Task: estimate the r²SCAN result for diffusion of the Ni self-interstitial along the coincidence interface of Pnma NiSi(010) with Ta-terminated WC-type TaN(0001) (periodic interface cell with 5:19 surface cells, 7.4° between the lattices, TaN strain 3.5% × -3%) (remark: this method missed its lab check; an idealized interface; the defect's lowest form includes an antisite, and might come apart).
Answer: ΔE_seg (reference: same defect in bulk NiSi, negative = segregation favored) -1.27 eV

Q: What does RPBE give for the interstitial O atom diffusing along the (011) twin boundary of MnP-prototype NiSi (remark: not checked against measurements; some host atoms leave their sites in the lowest form)?
A: The ΔE_seg (reference: same defect in bulk NiSi, negative = segregation favored) is -0.43 eV.